Computed values

formula	symmetry	case	functional	remark	result
amorphous Ga-Zn-O with Ga:Zn = 2:1	-	Zn atom (bonded to 4 O; 2.09 Å from the defect) at an O vacancy with one H 3.5 Å away (charge -1; as H on metal; the missing O was bonded to 2 Ga and 1 Zn; the metals nearest to the vacant site are Ga at 1.3 Å, Ga at 1.8 Å, Zn at 2.1 Å, Ga at 3.2 Å and Ga at 3.5 Å)	LAK on r2SCAN geometries	such values missed their lab check; a learned potential made the glass; metals trap two of the electrons	zinc-67 quadrupolar coupling C_Q -18.1 MHz
ZrO₂ (polar orthorhombic Pca2₁) doped with Be on 3.12% of the cation sublattice and charge-balanced by vacancies on 1.56% of O sites	-	(111) film at 0% biaxial strain, one quasi-random Zr31BeO63 cell, uniform polarization reversal with the polar and spacer layers swapping roles	HSE06 on r2SCAN+rVV10 geometries	not checked against measurements	polarisation switching barrier 24.6 meV per formula unit
Ti-N bond-breaking reaction in wet etching of an oxidized titanium nitride surface (modeled as the cluster TiF₃-NHTi(OH)₃) by aqueous OH⁻	-	3 further explicit waters, etchant at 1 mol/L, hydrolysis	r2SCAN-D4/SMD//B3LYP-D4	this method missed its lab check; the change with temperature is unreliable; rough, as its top isn't a saddle; the metal has fewer neighbors than in many solids, so may react far more easily than its film; the metal may hold too few waters; ωB97M-V's barriers on metals are below measured ones; forms with a further bridge, which can be much lower, were left out	log10 of the Eyring rate constant per bond (s⁻¹) at 80 °C and 1 M etchant 9.4
Ru(acac)2(CO)2 adsorbed on Al-terminated RuAl(100)	-	acac: acetylacetonate	RPBE//rev-vdW-DF2	the same calculation in rev-vdW-DF2 missed its lab check on binding energies	free energy of adsorption with harmonic vibrational contributions at 200 °C and 10 Pa -0.62 eV; free energy of adsorption with harmonic vibrational contributions at 300 °C and 10 Pa -0.28 eV; free energy of adsorption with harmonic vibrational contributions at 400 °C and 10 Pa 0.06 eV
Pt(C₂H₅)F₅* + H* -> PtF₅* + C₂H₆* on Pt (111)	-	-	r2SCAN+rVV10//rev-vdW-DF2	the same calculation in rev-vdW-DF2 missed its lab check; only an estimate, as no saddle converged	activation barrier with respect to the separately adsorbed reactants 1.96 eV
amorphous Ga-Zn-O with Ga:Zn = 1:5	-	Zn atom (with a share of the trapped electrons; neighbours O at 1.94, 2.04 and 2.08 Å; nearest metal Zn at 2.40 Å; 4.01 Å from the defect) at interstitial H (charge -1; as a hydroxyl; nearest metals Zn at 2.3 Å, Zn at 2.3 Å, Ga at 2.4 Å, Zn at 2.4 Å and Zn at 2.6 Å)	HSE06 ΔSCF on r2SCAN geometries	not checked against measurements; a learned potential made the glass; it may ionize in a larger cell; metals trap two of the electrons, and in HSE06 such forms are almost never as stable as charge +1; without the cell's charged background, about 0.2 eV higher per unit of positive charge	core-electron binding energy shift ΔCEBE of Zn 2p from the Zn mean in the defect-free film -0.75 eV
aqueous-phase reaction between H₃PO₄ and Ge(OH)₃(NHGeF₃) forming P(O)(OH)₂(OGeF₃) and Ge(OH)₃(NH₂)	-	undissociated molecules at 1 mol/L in pure water, no explicit solvent	PBE0-D3(BJ)/SMD//B3LYP-D4	checked against only a few measurements	Gibbs free energy of reaction at 25 °C 21.2 kJ/mol
α-Al₂O₃	R3̄c, #167	gallium replacing aluminum adjacent to an aluminum vacancy (Ga_Al–V_Al), charge -1, spin 1, about C1 symmetry, nucleus: Ga with 6 O at 1.81 to 2.19 Å, part of the defect, 6.56 Å from the atom with the most spin	HSE06	the isotropic part lacks core polarization	principal value of A(⁶⁹Ga) closest to zero -1.09 MHz; ⁶⁹Ga A-tensor eigenvalue of intermediate magnitude -1.47 MHz; ⁶⁹Ga A-tensor eigenvalue of largest magnitude -1.59 MHz
CaMgSi₂O₆ in non-crystalline form	-	one N2 molecule, at one cell's bottleneck, in a ring of 1 Ca, 1 Mg, 3 Si and 5 O atoms, centred 1.49 Å from the nearest atom of the undisturbed glass, closest contact N to O 2.34 Å, at the transition state	r2SCAN+rVV10	a learned potential made the glass; bonds of the glass change; a lower path may be missing	atoms-in-molecules (AIM) net molecular charge -0.19 e; intramolecular bond length 1.120 Å; maximum atomic displacement of the glass 1.24 Å; strain energy E_strain of the host glass 1.83 eV; ΔE_strain remaining in the host after gas removal 0.11 eV
amorphous In-Zn oxide (In:Zn = 1:2)	-	O atom (bonded to 1 In and 3 Zn; 2.62 Å from the defect) at an O vacancy (charge 0; the missing O was bonded to 1 In and 3 Zn; nearest metals Zn at 1.5 Å, Zn at 1.7 Å, Zn at 1.8 Å, In at 2.8 Å and In at 2.9 Å)	r2SCAN	such values missed their lab check; a learned potential made the glass	C_Q(¹⁷O) 3.14 MHz; EFG asymmetry parameter η 0.59
uncovered (111) face of copper	-	C atom (bonded to 3 H and N; one of 8 alike) of intact adsorbed Ti(NMe2)4, coverage 0.67 per nm²	r2SCAN on r2SCAN+rVV10 geometries	-	Bader charge on C in the ground state 0.34 e; atoms-in-molecules (AIM) charge on C with the core vacancy present and its charge counted -0.77 e; core-hole-induced increase in the adsorbate's Bader electron count (overestimates CT) 0.48; highest minus lowest initial-state C 1s core-level shift (CLS) among like atoms 0.15 eV
CdF2(111)	-	reaction Cd* + F* + Hacac(g) → Cd(acac)* + HF(g) at a top Cd atom (originally bonded to 7 F), 1.50 nm² cell	ωB97M-V//r2SCAN+rVV10	not checked against measurements	energy change on ligand uptake -0.07 eV
α-Ga₂O₃	-	boron replacing gallium (B_Ga), charge +4, B relaxed off the site	PBEsol	rough, as an atom is too loosely held to be harmonic	k_stretch(B–O) for the 6th closest O to B among those adjacent to it or to its initial site 1.9 eV/Å²
bare Ge(100) with asymmetric dimers in a p(2×2) arrangement	-	reaction WF6 → WF5* + F* (dissociative adsorption), 1.28 nm² cell	RPBE//r2SCAN+rVV10	not checked against measurements	adsorption energy before reaction (negative if bound) 0.77 eV; reaction energy relative to the separated reactants 0.35 eV; E(product, best site found) − E(separated reactants) 0.16 eV
the reaction SiH4* → SiH3* + H* on Si-terminated Mo3Si(110) precovered with 17.7 Si per nm²	-	1.35 nm² cell	harmonic transition-state theory on r2SCAN+rVV10//rev-vdW-DF2	the same calculation in rev-vdW-DF2 missed its lab check on clean surfaces' barriers; the saddle has no imaginary mode on a rigid slab; the search may have missed a lower arrangement of the layer	log10 k_fwd (s⁻¹) at 200 °C 2.9; log10 k_fwd (s⁻¹) at 300 °C 4.2; log10 k_fwd (s⁻¹) at 400 °C 5.2; log10 of the reactive sticking coefficient at 300 °C -7.0
a single Mo adatom on Ag(111) under 1.5% of biaxial tension	-	-	PBEsol	the same calculation in r2SCAN+rVV10 missed its lab check on metal adatoms	energy of adsorption from the free atom (negative for stable adsorption) -2.228 eV
Cl-terminated Si₀.₅Ge₀.₅(100)-(2×1) with one Cl per dimer atom	-	etch step (*Ge)SiCl3 + H(g) → *Ge• + SiHCl3(g) (H• breaking the last Si-Ge back bond, from the Si side; once the site has reacted with 2 Cl2), at a site with one Si that starts bonded to Cl at 2.07, Cl at 2.07, Cl at 2.08, Cl at 2.69 and Ge at 2.55 Å, whose 2.55 Å bond breaks, 1.22 nm² cell	r2SCAN+rVV10	not checked against measurements; includes the strain of a crowded layer; may include the relief of strain in an etched pit; one random arrangement of the alloy; other bonds change too	reaction energy from separated reactants to separated products -3.61 eV
Hf on Ga's site near the interface of amorphous Al2O3 on amorphous InGaZnO4	-	0.4 Å into the amorphous InGaZnO4 from interface 2, at a site bonded to 5 O	HISS	one site in one model; shallow levels aren't counted	stable charge state across the a-InGaZnO₄ band gap 1 e
monoclinic HfO2	P21/c	C on O's site next to La on Hf's site, charge +3, on the O site with 3 Hf at 2.04 to 2.14 Å, atom: C with 2 O at 1.30 to 1.33 Å and 2 Hf at 2.38 to 2.65 Å, part of the defect	r2SCAN ΔSCF	such values missed their lab check	initial-state component of the C 1s XPS chemical shift, referenced to the carbon interstitial in the +4 charge state -2.55 eV
bixbyite In₂O₃	Ia3̄, #206	rhodium replacing indium (Rh_In), charge +1, spin 1/2, on the In site with 6 O at a mean 2.18 Å, about Ci symmetry, nucleus: O with 1 Rh at 1.99 Å and 3 In at 2.22 to 2.29 Å, 1.99 Å from the atom with the most spin, mean of 2 alike	r2SCAN on HSE06 geometries	-	eQV_zz/h at the ¹⁷O nucleus -4.04 MHz; local spin population from Voronoi analysis 0.073 electrons
CaTiO₃ (perovskite, 8 f.u.) with Na-for-Ca substitution (×2) and O vacancy (×1)	-	lowest arrangement found, stress-free, space group P1, pseudocubic axes a ≤ b ≤ c	r2SCAN+rVV10	not checked against measurements; the perovskite cell's tilts and polarity may come from its cation order; the cell is polar, so this may be a frozen ferroelectric's response; includes local shifts around the defects	ionic polarisation using formal charges 13.8 μC cm⁻²
amorphous In-Ga-O with In:Ga = 2:1	-	O atom (bonded to 3 In and 1 Ga; 3.69 Å from the defect) at an O vacancy holding one H (charge -1; as H on metal; the missing O was bonded to 1 In and 2 Ga; nearest metals In at 1.5 Å, Ga at 2.1 Å, Ga at 2.1 Å, In at 3.2 Å and Ga at 3.4 Å)	r2SCAN	not checked against measurements; a learned potential made the glass; the structure isn't a minimum in HSE06; it may ionize in a larger cell; metals trap two of the electrons, and in HSE06 such forms are almost never as stable as charge +1; without the cell's charged background, about 0.2 eV higher per unit of positive charge; with the core hole its sign may differ	O 1s XPS binding energy shift (initial-state approximation) referenced to the mean of all O sites in the defect-free film 0.26 eV; O 1s BE shift (initial state only, same atom, defective minus pristine) -0.11 eV
SiC	P6₃mc, #186	B interstitial at the C-core 30° basal Shockley partial dislocation, 4H polytype, Burgers vector 1/3⟨1-100⟩, line along ⟨11-20⟩, glide plane (0001), core structure: glide set, with its core atoms paired along the line, one defect per 12.3 Å of line	HSE06 on r2SCAN geometries	not checked against measurements	stable q (core site, E_F − E_V = E_g/2) 1 e; most stable charge state in the bulk with the Fermi level at mid-gap 1 e; charge transition level ε(+1/-1) at the dislocation core, relative to the bulk VBM 2.10 eV; (+3/+2) transition level above the bulk valence band maximum for the defect in bulk material 1.02 eV; (+2/+1) transition level above the bulk valence band maximum for the defect in bulk material 1.48 eV; (+1/-1) transition level above the bulk valence band maximum for the defect in bulk material 2.61 eV
aqueous conversion of [Zn(C6H12NO4)(H2O)2]⁺ (distorted octahedral, singlet, ligand bound by 2 alcohol OH, 1 amine N and 1 carboxyl O, protonated at coordinated alcohol O ×2) to [Zn(C6H12NO4)(H2O)3]⁺ (octahedral, singlet, ligand bound by 1 alcohol OH, 1 amine N and 1 carboxyl O, protonated at alcohol O and coordinated alcohol O)	-	balanced by liquid water; ligand, in any protonation state: bicinate	r2SCAN-D4/SMD//B3LYP-D4 with no outer waters	not checked against measurements	standard ΔG at 25 °C 17.3 kJ/mol
amorphous In-Ga-O with In:Ga = 1:2	-	nearest metal to an H on metal at an O vacancy holding two H (charge +2)	HSE06 ΔSCF on r2SCAN geometries	not checked against measurements; a learned potential made the glass; some sites aren't minima in HSE06; some sites include a lasting rearrangement of the glass	1σ of the Ga 2p CLS (N = 8 sites with Ga as that atom) 0.23 eV
the gas-phase ligand exchange NiCl2 + SiH2I2 → NiClI + SiH2ClI	-	-	r2SCAN-D4//ωB97X-D3(BJ)	not checked against measurements	H(TS) − H(separated reactants) at 298 K on the triplet (S = 1) surface 0.5 kJ/mol
polar orthorhombic (Pca21) HfO2 with Sc on 12.5% of the cation sites and compensating vacancies on 3.12% of the O sites	-	clamped to the polar phase's (111) plane at -2% biaxial strain, in its own lowest orientation, one quasi-random Hf28Sc4O62 cell	PBEsol	not checked against measurements	pseudocubic short-axis length 5.007 Å; intermediate pseudocubic lattice parameter 5.033 Å; longest edge of the pseudocubic cell 5.154 Å
amorphous In-Zn-O with In:Zn = 1:3	-	O atom (bonded to 1 In and 3 Zn; 3.87 Å from the defect) at an O vacancy with one H 2.4 Å away (charge -1; as H on metal; the missing O was bonded to 1 In and 3 Zn; the metals nearest to the vacant site are In at 1.7 Å, Zn at 1.8 Å, Zn at 2.0 Å, Zn at 2.3 Å and In at 3.3 Å)	r2SCAN	not checked against measurements; a learned potential made the glass; it may ionize in a larger cell; metals trap two of the electrons, and in HSE06 such forms are almost never as stable as charge +1; without the cell's charged background, about 0.2 eV higher per unit of positive charge; with the core hole its sign may differ	O 1s XPS binding energy shift (initial-state approximation) referenced to the mean of all O sites in the defect-free film -0.03 eV; O 1s BE shift (initial state only, same atom, defective minus pristine) -0.22 eV
alpha-quartz GeO₂	P3₁21, #152	aluminum replacing germanium adjacent to nitrogen replacing oxygen (Al_Ge–N_O), charge 0, spin 1, about C1 symmetry, nucleus: Al with 3 O at 1.70 to 1.71 Å and 1 N at 1.97 Å, part of the defect, 1.97 Å from the atom with the most spin	HSE06	the isotropic part lacks core polarization	²⁷Al isotropic hyperfine coupling constant -13.3 MHz; ²⁷Al anisotropic hyperfine constant b (A∥ = a + 2b) 1.31 MHz
amorphous SiO₂ structure of typical density obtained via bond-switching moves	-	reaction Si-O + HCl → Si-Cl + H-O of one molecule with one Si-O bond, at one 1.62 Å bond picked as typical, with the attacked Si bonded to 4 O, and the leaving O to 2 Si at an angle of 156° to the bond	rev-vdW-DF2 on r2SCAN+rVV10 geometries	barely checked against measurements; the glass is a bond-switching model; probably about 0.2 eV too low, to judge by coupled cluster on molecules; the attacked bond doesn't fully break	TS energy (relative to the isolated molecule and bare glass) 1.71 eV; activation energy relative to the molecule's lowest-energy state next to the bond 2.09 eV
AlP	F4̄3m, #216	Li interstitial at the (111) intrinsic stacking fault, charge +1	r2SCAN (VASP)	-	Q_Bader(Li), lowest-energy fault site 0.9 e; minimum Li–P separation for the most stable site within the fault 2.478 Å; QTAIM charge of Li at a site remote from the fault 0.9 e; shortest Li–P bond length far from the fault 2.380 Å
GaN	-	iron replacing gallium adjacent to a lithium interstitial (Fe_Ga–Liᵢ), charge 0, spin 2, about Cs symmetry, nucleus: Ga with 4 N at 1.91 to 1.96 Å, 3.15 Å from the atom with the most spin, mean of 2 alike	r2SCAN on HSE06 geometries	-	⁶⁹Ga quadrupole coupling constant -7.99 MHz; local spin population from Voronoi analysis 0.009 electrons